gas-phase dissociation BMe2(OCH2CF3)⁺ → BMe2⁺ + OCH2CF3 | ωB97M-V//ωB97X-D3(BJ) (remark: not checked against measurements) | energy change on dissociation at 0 K: 1.88 eV
amorphous InGaZnO4 (a-InGaZnO4), O atom (bonded to 2 In and 1 Ga; 3.03 Å from the defect) at an O vacancy (charge +2; the missing O was bonded to 2 In and 2 Ga; nearest metals Ga at 2.2 Å, In at 2.3 Å, Ga at 2.3 Å, In at 2.7 Å and Zn at 3.0 Å) | LAK on r2SCAN geometries (remark: such values missed their lab check; a learned potential made the glass; includes a lasting rearrangement of the glass) | ¹⁷O quadrupole coupling C_Q (eQV_zz/h): 4.27 MHz
HCOOH/TiN(100), clean surface, coverage 0.86 per nm², intact | rev-vdW-DF2 (remark: the program warned about an electronic state; at best metastable, as a reacted form is lower in r2SCAN+rVV10) | closest bonding distance of adsorbate O to surface Ti: 2.20 Å
Co on W's site beside a vacancy of S in free-standing monolayer 2H-WS2 | rev-vdW-DF2 (remark: such values missed their lab check) | (-1/-2) double acceptor level above the valence band: 2.61 eV | (-1/-2) double acceptor level below the conduction band: -0.75 eV | position of the -1/-2 defect transition level relative to E_vac: -3.32 eV
the gas-phase protolysis Al(C2H5)3 + HCOOH → Al(C2H5)2(HCOO) + C2H6 | collision theory for hard spheres 5 Å across (remark: not checked against measurements; no saddle was found, and the real rate may be far lower) | log10 of the upper-bound bimolecular rate constant in cm³/(molecule·s) at 100 °C (high-pressure limit): -9.4 | log10 of the upper-bound bimolecular rate constant in cm³/(molecule·s) at 200 °C (high-pressure limit): -9.4 | log10 of the upper-bound bimolecular rate constant in cm³/(molecule·s) at 300 °C (high-pressure limit): -9.3 | log10 of the upper-bound bimolecular rate constant in cm³/(molecule·s) at 400 °C (high-pressure limit): -9.3
cleavage of the In–As bond by HBr in water for the In(OH)2(H2O)-AsH2 cluster model of InAs, 3 further explicit waters, etchant at 1 mol/L, its parts already together, a path on which the metal first binds the new group | LC-ωPBE-D3(BJ)/SMD//B3LYP-D4 (remark: this method missed its lab check; the metal has fewer neighbors than in many solids, so may react far more easily than its film; the metal may hold too few waters; ωB97M-V's barriers on metals are below measured ones) | ΔG‡ at 25 °C (maximum rise in G from the reactants or any prior minimum): 86.9 kJ/mol | decadic logarithm of the Eyring–Polanyi rate per bond in s⁻¹ at 25 °C with the pre-formed etchant complex at 1 mol dm⁻³: -2.4
single Au adatom at a B-type step on Au(111) | transition-state theory on PBEsol with r2SCAN+rVV10's prefactor (remark: the same calculation in r2SCAN+rVV10 missed its lab check on barriers; the prefactor is assumed, and may be tenfold off) | exchange rate per path for step descent at 25 °C: 510000 s⁻¹ | exchange rate per path for step descent at 100 °C: 9.9e+06 s⁻¹ | exchange rate per path for step descent at 250 °C: 2.9e+08 s⁻¹ | exchange rate per path for step descent at 400 °C: 1.9e+09 s⁻¹
*CH2C(O)CHC(CH2)O → *CH2C(O)CHC(CH)O + *H on CO*-precovered Rh(111), 6.0 CO* nm⁻², 1.01 nm² cell | harmonic transition-state theory on rev-vdW-DF2 (remark: this method missed its lab check on clean surfaces' barriers) | log10 of the forward rate coefficient in s⁻¹ at 200 °C: 1.9 | log10 of the forward rate coefficient in s⁻¹ at 300 °C: 3.9 | log10 of the forward rate coefficient in s⁻¹ at 400 °C: 5.3 | base-10 logarithm of the per-site reverse rate constant in s⁻¹ at 300 °C and unit coverages: 7.3
hexagonal boron nitride, fluorine substituting for nitrogen (F_N) | HSE06 | highest stable charge q: 2 e | lowest thermodynamically stable charge state: -1 e
Ni(cyclo[CCHCHCHCH])(NO) adsorbed on Si-terminated NiSi2(111) | rev-vdW-DF2 | shortest interfacial Ni–Si bond, adsorbate Ni to surface Si: 2.31 Å | nearest-neighbour distance from adsorbate Ni to surface Ni: 2.49 Å | shortest interfacial C–Si bond, adsorbate C to surface Si: 1.87 Å | shortest interfacial N–Si bond, adsorbate N to surface Si: 1.80 Å | shortest interfacial O–Si bond, adsorbate O to surface Si: 1.75 Å | maximum Ni-C bond length within the adsorbate: 2.23 Å
non-crystalline HfO2, reaction Hf-O + NH3 → Hf-NH2 + H-O of one molecule with one Hf-O bond, at one 2.25 Å bond picked as typical, with the attacked Hf bonded to 6 O, and the leaving O to 3 Hf at angles of 106° and 140° to the bond | rev-vdW-DF2 on r2SCAN+rVV10 geometries (remark: barely checked against measurements; a learned potential made the glass; other bonds change too; probably about 0.2 eV too low, to judge by coupled cluster on molecules; the search is unsure in glasses with a metal; includes the molecule's move from another atom, where it may react more easily; the attacked bond doesn't fully break) | transition-state energy above the molecule's lowest state beside the bond: 1.71 eV
a-SiO2 with an OH site density of 4.1 sites/nm², bis(ethylcyclopentadienyl)ruthenium adsorbed on a full inhibitor layer of acetic acid (bound by AcOH + OH* → C2H3O2* + H2O; 3.4 per nm²), less one molecule per cell,, 1.45 nm² cell | r2SCAN+rVV10 (remark: one patch of a glass that a learned potential made; the slab has a lower form) | minimum interatomic distance between H of the adsorbed molecule and O of the substrate surface: 2.55 Å | Δz of the precursor's Ru from the undisturbed layer's top heavy atom, positive above it: 0.5 Å | q_Bader of the adsorbed molecule: 0.02 e
Fe on Se's site in free-standing monolayer 2H-MoSe2 | dielectric-dependent range-separated hybrid r2SCAN | favored charge state with the Fermi energy at the gap centre: 0.00 e | highest accessible stable charge state q: 1 e | minimum stable charge state: -1 e
ferroelectric orthorhombic zirconium oxide, cobalt at an interstitial site (Co_i), in the growth that favours it most, with chemical potentials relative to the elements of 0 eV for Co | r2SCAN with HSE06 band edges (remark: a lower state may be missing; not checked against measurements) | formation energy with the Fermi level at midgap: 2.53 eV
(2×1) phase of H-covered Si(001), reaction H* + H* → H2(g) (recombinative desorption; both atoms leave one Ge atom) with both atoms from the first of two neighbouring top atoms that aren't dimerised (GeH-H and GeH-H), 2.36 nm² cell | r2SCAN+rVV10 (remark: this method missed its lab check on barriers) | activation barrier: 1.67 eV | energy barrier of the reverse surface reaction, from adsorbed products: 0.52 eV
Mo(110)-(2×1) with 0.5 ML of O in threefold hollow sites, N atom (in C8H24N4Ta; bonded to 2 C and Ta, and to Mo of the surface) of reacted Ta(NMe2)5 (split into C8H24N4Ta (on Mo and O) and C2H6N (on Mo)), coverage 0.89 per nm² | r2SCAN ΔSCF on r2SCAN+rVV10 geometries (remark: not checked against measurements; other products may be lower) | N 1s XPS chemical shift vs. the mean for inequivalent N atoms bonded to 2 C and Ta in gas-phase Ta[N(CH3)2]5 (adsorbate-free surface work function added): 0.90 eV | initial-state part of the N 1s shift (relative to N bonded to 2 C and Ta in gaseous Ta(NMe2)5, the mean over its unlike such atoms, after adding the adsorbate-free surface's work function): 3.04 eV | final-state (screening) part of the N 1s shift (relative to N bonded to 2 C and Ta in gaseous Ta(NMe2)5, the mean over its unlike such atoms, after adding the adsorbate-free surface's work function): -2.14 eV